DFT results

monoclinic hafnium oxide, H–La complex (H<sub>i</sub>–La<sub>Hf</sub>), M<sub>tot</sub> = 1 μ_B at q = +1, M<sub>tot</sub> = 0 μ_B at q = 0, metastable state at q = 0 by r2SCAN meta-GGA (remark: one charge would lose its carrier to a band; such energies were too low in their lab check) → vertical emission energy for recombination of a conduction band electron with the defect in charge state +1 3.43 eV
monoclinic InGaZnO<sub>4</sub> (IGZO) (P2/m, #10), H–Sn complex (H<sub>i</sub>–Sn<sub>Ga</sub>), cation-ordered cell, M = 1 μB at charge +1, M = 0 μB at charge 0, metastable structure in charge state +1 by r2SCAN meta-GGA (remark: one charge is never the lowest (negative U); the pair isn't bound at some charges; such energies were too low in their lab check) → vertical emission energy for recombination of a conduction band electron with the defect in charge state +1 0.19 eV, vertical photoionization energy for hole emission from charge state +1 1.60 eV
diamond cubic silicon (Fd-3m, #227), N at an interstitial site, M<sub>tot</sub> = 1 μ_B at q = 0, M<sub>tot</sub> = 0 μ_B at q = -1, metastable state at q = 0 by HSE06 hybrid DFT (remark: such energies were too low in their lab check) → vertical emission energy for recombination of a conduction band electron with the defect in charge state 0 0.64 eV, vertical photoionization energy for electron emission from charge state -1 0.92 eV, vertical luminescence energy for valence-band hole capture, initial defect charge -1 0.22 eV, vertical photoionization energy for hole emission from charge state 0 0.50 eV
beta-gallium oxide, Ga self-interstitial, net magnetization 0 μB (q = +3), 1 μB (q = +2) by DD-r²SCAN (remark: one charge is never the lowest (negative U); the host also self-traps holes; such values missed their lab check) → vertical luminescence energy for valence-band hole capture, initial defect charge +2 2.62 eV
wurtzite gallium nitride, Au atom occupying a Ga lattice site, net magnetization 1 μB (q = -1), 0 μB (q = -2) by HSE06 hybrid DFT (remark: such energies were too low in their lab check) → vertical emission energy for recombination of a conduction band electron with the defect in charge state -1 0.49 eV, vertical photoionization energy for electron emission from charge state -2 1.49 eV, vertical luminescence energy for valence-band hole capture, initial defect charge -2 1.73 eV, vertical photoionization energy for hole emission from charge state -1 2.72 eV
monoclinic zirconia, Te atom occupying an O lattice site, 4-fold Zr-coordinated O site, mean distance 2.21 Å, total magnetic moment 0 μB for q = +6 and 1 μB for q = +5 by r2SCAN meta-GGA (remark: it has rearranged away from the named sites; one charge is never the lowest (negative U); an unsure charge correction; such energies were too low in their lab check) → vertical emission energy for recombination of a conduction band electron with the defect in charge state +6 1.21 eV
β-silicon nitride, N vacancy, 3-fold Si-coordinated N site, mean distance 1.73 Å, total magnetic moment 0 μB for q = +3 and 1 μB for q = +2 by HISS (remark: one charge is never the lowest (negative U); such values missed their lab check) → vertical emission energy for recombination of a conduction band electron with the defect in charge state +3 2.99 eV, vertical photoionization energy for hole emission from charge state +3 3.64 eV
wurtzite aluminum nitride, vacancy–Y complex (V<sub>Al</sub>–Y<sub>Al</sub>), M<sub>tot</sub> = 2 μ_B at q = -1, M<sub>tot</sub> = 1 μ_B at q = -2, metastable state at q = -1 by r2SCAN meta-GGA (remark: such energies were too low in their lab check) → vertical emission energy for recombination of a conduction band electron with the defect in charge state -1 2.62 eV, vertical photoionization energy for electron emission from charge state -2 3.73 eV, vertical luminescence energy for valence-band hole capture, initial defect charge -2 1.17 eV, vertical photoionization energy for hole emission from charge state -1 2.28 eV
quartz (silica) (P3<sub>2</sub>21, #154), vanadium atom occupying a Si lattice site, net magnetization 0 μB (q = +1), 1 μB (q = 0) by DD-r²SCAN (remark: such values missed their lab check) → vertical emission energy for recombination of a conduction band electron with the defect in charge state +1 5.37 eV, vertical photoionization energy for electron emission from charge state 0 8.13 eV, vertical luminescence energy for valence-band hole capture, initial defect charge 0 2.45 eV, vertical photoionization energy for hole emission from charge state +1 5.21 eV
monoclinic HfZrO<sub>4</sub> (HZO) (Pc, #7), Pt atom occupying a Hf lattice site, M<sub>tot</sub> = 1 μ_B at q = -1, M<sub>tot</sub> = 0 μ_B at q = -2, metastable state at q = -1 by r2SCAN meta-GGA (remark: such energies were too low in their lab check) → vertical emission energy for recombination of a conduction band electron with the defect in charge state -1 1.92 eV, vertical photoionization energy for electron emission from charge state -2 3.98 eV
cubic indium oxide, Sc atom occupying an In lattice site, 6-fold O-coordinated In site, mean distance 2.19 Å, total magnetic moment 1 μB for q = +1 and 0 μB for q = 0 by DD-r²SCAN (remark: such values missed their lab check) → vertical emission energy for recombination of a conduction band electron with the defect in charge state +1 1.53 eV
zinc-blende SiGe, Pd atom occupying a Si lattice site, ordered-alloy cell, N↑ − N↓ equivalent to 0 μB with defect charge 0 and 1 μB with defect charge -1 by HSE06 hybrid DFT (remark: the same atoms are lower as another defect; the spin is unsure; such energies were too low in their lab check) → vertical emission energy for recombination of a conduction band electron with the defect in charge state 0 0.23 eV, vertical photoionization energy for electron emission from charge state -1 0.53 eV, vertical luminescence energy for valence-band hole capture, initial defect charge -1 0.56 eV, vertical photoionization energy for hole emission from charge state 0 0.86 eV
4H-silicon carbide, vacancy–O complex (V<sub>Si</sub>–O<sub>C</sub>), hk configuration, C(h) and Si(k) sites, total magnetic moment 2 μ_B for q = 0 and 1 μ_B for q = -1 by HSE06 hybrid DFT (remark: such energies were too low in their lab check) → vertical emission energy for recombination of a conduction band electron with the defect in charge state 0 0.84 eV, vertical photoionization energy for electron emission from charge state -1 1.50 eV, vertical luminescence energy for valence-band hole capture, initial defect charge -1 1.64 eV, vertical photoionization energy for hole emission from charge state 0 2.30 eV